r2SCAN predicts that Hf2Co2Cu (space group Immm) has a mean Bader atomic volume of hafnium of 14.3 Å3, a mean Bader atomic volume of cobalt of 15.9 Å3 and a mean Bader atomic volume of copper of 14.7 Å3. r2SCAN gives titanium diarsenide (TiAs2) (space group #58) a mean Bader atomic volume of titanium of 10.0 Å3 and a mean Bader atomic volume of arsenic of 20.8 Å3. r2SCAN+rVV10 gives SnNb2Te4 (space group P21/c) a mean Bader atomic volume of tin of 21.6 Å3, a mean Bader atomic volume of niobium of 15.4 Å3 and a mean Bader atomic volume of tellurium of 36.0 Å3. r2SCAN gives La2Ni2Sb (space group #127) a mean Bader atomic volume of lanthanum of 22.1 Å3, a mean Bader atomic volume of nickel of 18.4 Å3 and a mean Bader atomic volume of antimony of 30.9 Å3. r2SCAN predicts that MgPd9Sn2 (space group #123) has a mean Bader atomic volume of magnesium of 5.5 Å3, a mean Bader atomic volume of palladium of 17.0 Å3 and a mean Bader atomic volume of tin of 15.3 Å3. r2SCAN+rVV10 predicts that RbFeTe2 (space group #15) has a mean Bader atomic volume of rubidium of 29.7 Å3, a mean Bader atomic volume of iron of 14.9 Å3 and a mean Bader atomic volume of tellurium of 47.3 Å3. r2SCAN predicts that ZrNiP2 (space group #62) has a mean Bader atomic volume of zirconium of 13.2 Å3, a mean Bader atomic volume of nickel of 11.1 Å3 and a mean Bader atomic volume of phosphorus of 18.3 Å3. r2SCAN gives CsNbWO6 (space group #74) a mean Bader atomic volume of cesium of 36.6 Å3, a mean Bader atomic volume of niobium of 8.9 Å3, a mean Bader atomic volume of tungsten of 8.6 Å3 and a mean Bader atomic volume of oxygen of 14.4 Å3. r2SCAN predicts that Sr3Sc2O5Cl2 (space group #139) has a mean Bader atomic volume of strontium of 17.3 Å3, a mean Bader atomic volume of scandium of 8.4 Å3, a mean Bader atomic volume of oxygen of 14.7 Å3 and a mean Bader atomic volume of chlorine of 28.7 Å3. r2SCAN predicts that Zr3Ir2Au3 (space group #189) has a mean Bader atomic volume of zirconium of 12.9 Å3, a mean Bader atomic volume of iridium of 21.7 Å3 and a mean Bader atomic volume of gold of 22.4 Å3. r2SCAN+U+rVV10 gives Mn2SnCl6 (space group #162) a mean Bader atomic volume of manganese of 11.2 Å3, a mean Bader atomic volume of tin of 22.4 Å3 and a mean Bader atomic volume of chlorine of 29.7 Å3. r2SCAN predicts that CaAu4In2Al (space group #166) has a mean Bader atomic volume of calcium of 14.3 Å3, a mean Bader atomic volume of gold of 26.2 Å3, a mean Bader atomic volume of indium of 19.8 Å3 and a mean Bader atomic volume of aluminum of 7.6 Å3.